Calculations on the F-H pair (Fᵢ–Hᵢ) in alpha-quartz SiO₂ (P3₂21) (most stable configuration of each charge state) with DD-r2SCAN (remark: not checked against measurements) yield a relaxation volume ΔV_rel of the 0 charge state of 31.7 Å^3, a slope of the defect formation energy versus biaxial strain in the (001) plane (tensile positive) for charge state 0 of -140 meV/%, a strain sensitivity of the defect formation energy under [100] uniaxial tensile stress, signed minimum over orientations (q = 0) of -102 meV/% and a highest slope of formation energy vs. tensile strain among defect orientations, uniaxial stress along [100], charge 0 of -30 meV/%. Calculations on the C-H pair (Cᵢ–Hᵢ) in cubic C (Fd-3m) (most stable configuration of each charge state) with DFT-r2SCAN yield a relaxation volume ΔV_rel of the 0 charge state of 13.0 Å^3, a lowest (most negative or least positive) strain derivative of the formation energy among defect orientations, (001) biaxial tension, q = 0 of -828 meV/%, a (dE_f/dε_∥)_max over orientations, (001) biaxial strain, tension positive, q = 0 of -301 meV/%, a strain sensitivity of the defect formation energy under [110] uniaxial tensile stress, signed minimum over orientations (q = 0) of -429 meV/% and a highest slope of formation energy vs. tensile strain among defect orientations, uniaxial stress along [110], charge 0 of -148 meV/%. With RPBE, we obtain for W on Co's site in B20 CoSi (P213) (remark: not checked against measurements) a defect relaxation volume of 11.1 Å^3, a solute local moment of 0.0 Bohr magnetons, a defect-induced change in total magnetic moment of 0.0 Bohr magnetons, a dE_f/dε for biaxial strain in the (001) plane, tension positive of -174 meV/% and a slope of defect formation energy vs. axial tensile strain, uniaxial stress in the [100] direction of -62 meV/%. Calculations on the Li interstitial in monoclinic HfO₂ (P2₁/c) (most stable configuration of each charge state) with DD-r2SCAN (remark: not checked against measurements) yield a relaxation volume in charge state +1 with the Fermi level at the valence band maximum of 2.2 Å^3, a defect relaxation volume in charge state +1 at EF = E_CBM of 3.4 Å^3, a change in formation energy per unit tensile biaxial strain in the (001) plane for charge state +1 with the Fermi level at the valence band maximum of -31 meV/% and a linear coefficient of E_f(ε) for uniaxial stress in the [100] direction, ε > 0 in tension, charge state +1, εF at the VBM of -2 meV/%. Calculations on a substitutional Be dopant in Pt with DFT-PBEsol (remark: this method missed its lab check) yield a defect relaxation volume of -4.9 Å^3, a dE_f/dε for biaxial strain in the (111) plane, tension positive of 69 meV/% and a slope of defect formation energy vs. axial tensile strain, uniaxial stress in the [100] direction of 15 meV/%. Calculations on the C-Li pair (C_N–Li_Al) in aluminum nitride AlN (most stable configuration of each charge state) with DFT-r2SCAN (remark: not checked against measurements) yield a relaxation volume in charge state -2 with the Fermi level at the valence band maximum of 7.5 Å^3, a defect relaxation volume in charge state -2 at EF = E_CBM of -6.0 Å^3, a change in formation energy per unit tensile biaxial strain in the (001) plane for charge state -2 with the Fermi level at the valence band maximum of -436 meV/% and a linear coefficient of E_f(ε) for uniaxial stress in the [100] direction, ε > 0 in tension, charge state -2, εF at the VBM of -156 meV/%. With DD-r2SCAN, we obtain for the As interstitial in Si (most stable configuration of each charge state) a relaxation volume ΔV_rel of the 0 charge state of 19.8 Å^3, a lowest (most negative or least positive) strain derivative of the formation energy among defect orientations, (001) biaxial tension, q = 0 of -158 meV/%, a (dE_f/dε_∥)_max over orientations, (001) biaxial strain, tension positive, q = 0 of -153 meV/%, a strain sensitivity of the defect formation energy under [110] uniaxial tensile stress, signed minimum over orientations (q = 0) of -164 meV/% and a highest slope of formation energy vs. tensile strain among defect orientations, uniaxial stress along [110], charge 0 of 17 meV/%. With DFT-PBEsol, we obtain for Ga on Au's site in Au (Fm-3m) (remark: this method missed its lab check) a defect relaxation volume of -1.0 Å^3, a dE_f/dε for biaxial strain in the (111) plane, tension positive of 7 meV/% and a slope of defect formation energy vs. axial tensile strain, uniaxial stress in the [100] direction of 1 meV/%. Calculations on the O-O pair (Oᵢ–Oᵢ) in zinc-blende SiGe (ordered phase of the alloy, minimum-energy defect configuration at each q) with DFT-HSE06 (remark: not checked against measurements) yield a relaxation volume ΔV_rel of the 0 charge state of 20.7 Å^3, a lowest (most negative or least positive) strain derivative of the formation energy among defect orientations, (001) biaxial tension, q = 0 of -144 meV/%, a (dE_f/dε_∥)_max over orientations, (001) biaxial strain, tension positive, q = 0 of -142 meV/%, a strain sensitivity of the defect formation energy under [110] uniaxial tensile stress, signed minimum over orientations (q = 0) of -131 meV/% and a highest slope of formation energy vs. tensile strain among defect orientations, uniaxial stress along [110], charge 0 of -7 meV/%. With DFT-PBEsol, we obtain for Sn on Ti's site in α-Ti (P63/mmc) (remark: this method missed its lab check) a defect relaxation volume of 3.6 Å^3, a dE_f/dε for biaxial strain in the (001) plane, tension positive of -2 meV/% and a slope of defect formation energy vs. axial tensile strain, uniaxial stress in the [100] direction of -1 meV/%. With DD-r2SCAN, we obtain for substitutional Sn on the Zn site in zinc oxide ZnO (most stable configuration of each charge state) (remark: not checked against measurements) a relaxation volume in charge state +2 with the Fermi level at the valence band maximum of 11.6 Å^3, a defect relaxation volume in charge state +2 at EF = E_CBM of 16.6 Å^3, a change in formation energy per unit tensile biaxial strain in the (001) plane for charge state +2 with the Fermi level at the valence band maximum of -169 meV/% and a linear coefficient of E_f(ε) for uniaxial stress in the [100] direction, ε > 0 in tension, charge state +2, εF at the VBM of -46 meV/%. With DFT-r2SCAN, we obtain for off-center Cl on Ni's site in Ni5Al3 (Cmmm) (the 4h Ni site, with the a axis shorter than b) an Ω_rel (supercell size: 192 sites) of 11.5 Å^3, a shortest defect–Ni distance of 2.12 Å and a displacement of the Cl defect atom from its site center of 0.81 Å. Calculations on the Cl interstitial in hexagonal vanadium silicide VSi₂ (P6₂22) with DFT-r2SCAN yield an Ω_rel (supercell size: 243 sites) of 26.8 Å^3, a shortest defect–V distance of 2.12 Å and a QTAIM charge of the Cl defect atom of -1.29 e. With DD-r2SCAN, we obtain for the C-vacancy pair (C_Si–V_N) in β-Si₃N₄ (P6₃/m) (most stable configuration of each charge state) (remark: not checked against measurements) a relaxation volume ΔV_rel of the 0 charge state of -9.9 Å^3. With DFT-r2SCAN, we obtain for a hafnium–oxygen divacancy (V_Hf–V_O) in zircon-type HfSiO₄ (most stable configuration of each charge state) (remark: not checked against measurements) a relaxation volume in charge state -2 with the Fermi level at the valence band maximum of 8.9 Å^3, a defect relaxation volume in charge state -2 at EF = E_CBM of 0.9 Å^3, a change in formation energy per unit tensile biaxial strain in the (001) plane for charge state -2 with the Fermi level at the valence band maximum of -92 meV/%, a strain sensitivity of the defect formation energy under [100] uniaxial tensile stress, signed minimum over orientations (q = -2, Fermi level at VBM) of -78 meV/% and a maximum strain derivative of the defect formation energy over orientations, uniaxial tension along [100], charge state -2, Fermi level at the VBM of -9 meV/%. Calculations on the Ru–vacancy pair (Ru_Ag–V_Ag) in Ag (most stable configuration on the diffusion path) with DFT-PBEsol (remark: a rival form or path lies close; this method missed its lab check) yield a defect relaxation volume of -8.9 Å^3.